r2SCAN+U gives triclinic SrTi₄O₈ in P1̄ a principal EFG component Vzz at the Sr site of -12.7 ×10²¹ V/m², a quadrupole asymmetry parameter for strontium of 0.04, a Sr quadrupolar coupling magnitude of 93.3 MHz and a highest NQR transition frequency for Sr of 15.5 MHz.
r2SCAN+U+rVV10 gives monoclinic Cu₂CrBr₆ in C2/c a μ0M of 0.10 T and a spin polarization ratio at the Fermi level of 100 %.
r2SCAN predicts that tetragonal UCuPO in P4/nmm has a mh* (ab plane) of 1.2 m0.
r2SCAN predicts that rhombohedral Y₆AmO₁₂ in R3̄ has a net magnetization of 0.16 Bohr magnetons per atom.